Formula & Symmetry & Case & Functional & Remark & Result \\
\hline
Nb₂Co₂Al & C2/m, no. 12 & - & HSE06 & - & calculated bandgap energy 0.00 eV \\
Zr₃Ni₂Si₄ & C2/m, no. 12 & (1 1 0) facet, 10.8 Å film & PBEsol & - & density of states within about 0.2 eV of the Fermi energy 0.413 states/eV per atom \\
InSb₂S₄F & - & 2D sheet & HISS & - & calculated maximum gap around the Fermi energy 2.879 eV; calculated E_LUMO − E_HOMO 2.879 eV \\
A15 Nb₃Ir & - & tin-on-iridium substitution, 1 in 8 & r²SCAN+SOC & - & density of states within about 0.4 eV of the Fermi energy 0.742 states/eV per atom \\
Y2MnPt3Ga4 & P-4m2 & neutral Ga-on-Pt antisite (5-fold site), 30-atom cell & PBEsol & - & density of states within about 0.4 eV of the Fermi energy 0.545 states/eV per atom; spin polarization around the Fermi energy -9.83 %; total spin moment m_s of the cell 7.83 μB; maximum site-projected spin moment 2.938 μB \\
ScGaAl & - & (001) film, about 8 Å thick (on the ordered crystal's own axes), with Ge for the outermost Ga & r²SCAN & - & electron work function 3.15 eV \\
GeS2 & I-42d & I substituting for S, 1 in 20 & LDA & doubtful: it includes the strain energy of another functional's geometry & substitution energy 1.01 eV \\
Hf₃SiO₈ & Immm, no. 71 & - & r²SCAN & doubtful: two programs disagree under PBEsol & atomic volume 11.2 Å^3/atom \\